Simulation summary

We ran HSE06 on tetragonal BeCN2 (space group No. 122) ((001) in-plane biaxial strain of +0.75%) and found that its lattice constant a is 7.816 Å, its lattice constant c is 5.010 Å, its density is 2.128 g/cm³, its mean distance to the nearest neighbour is 1.345 Å, its shortest distance from C to its first shell of neighbours is 1.218 Å and its longest distance from C to its first shell of neighbours is 1.218 Å.